intermediate complex in the gas-phase oxidative addition reaction of Pt(CH₃)₂ with Si₂H₆ yielding Pt(SiH₃)₂(CH₃)₂, singlet state, after bond formation but before bond cleavage by PW6B95-D3(BJ)//ωB97X-D3(BJ) (remark: not checked against measurements) -> enthalpy at 298 K relative to the separated reactants -136.8 kJ/mol
reactant complex of the gas-phase reaction Mo(cyclo[CH2CHCHCHCHCHCH])(CO)2 + Si(NH2)4 → MoH(cyclo[CH2CHCHCHCHCHCH])(NHSi(NH2)3)(CO)2, singlet; second reactant: a molecular model of an amino group; surface modeled: silicon nitride by r2SCAN-D4//ωB97X-D3(BJ) (remark: not checked against measurements) -> enthalpy at 298 K relative to the separated reactants -132.2 kJ/mol
encounter complex in the gas-phase protolytic reaction of Al(CH₃)₃ with HCOOH yielding Al(HCOO)(CH₃)₂ and CH₄, spin-zero state by r2SCAN-D4//ωB97X-D3(BJ) (remark: not checked against measurements) -> enthalpy at 298 K relative to the separated reactants -87.6 kJ/mol
product complex of the gas-phase protolysis Nb((CH3)3CN)(N(CH3)2)3 + HCOOH → Nb((CH3)3CN)(N(CH3)2)2(HCOO) + HN(CH3)2, spin-zero state by ωB97M-V//ωB97X-D3(BJ) (remark: not checked against measurements) -> enthalpy at 298 K relative to the separated reactants -159.8 kJ/mol
product adduct in the gas-phase ligand-exchange reaction of MoCl₄ with AlH(CH₃)₂ to give MoHCl₃ and Al(CH₃)₂Cl, triplet electronic state by ωB97M-V//ωB97X-D3(BJ) (remark: not checked against measurements) -> enthalpy at 298 K relative to the separated reactants -153.8 kJ/mol
intermediate complex in the gas-phase oxidative addition reaction of CuCl with SiH₂Cl₂ yielding Cu(SiH₂Cl)Cl₂, singlet state, off-pathway, with both old and new bonds present by PBE0-D3(BJ)//ωB97X-D3(BJ) (remark: not checked against measurements) -> enthalpy at 298 K relative to the separated reactants -87.7 kJ/mol
gas-phase ligand-exchange intermediate (reactants TiI₄ + Al(C₂H₅)₃, products Ti(C₂H₅)I₃ + Al(C₂H₅)₂I), singlet state, after bond formation but before bond cleavage by ωB97M-V//ωB97X-D3(BJ) (remark: not checked against measurements) -> enthalpy at 298 K relative to the separated reactants -37.0 kJ/mol
the reactant complex of the gas-phase protolysis TiCl4 + HN(CH3)2 → Ti(N(CH3)2)Cl3 + HCl, singlet by ωB97M-V//ωB97X-D3(BJ) (remark: not checked against measurements) -> enthalpy at 298 K relative to the separated reactants -81.3 kJ/mol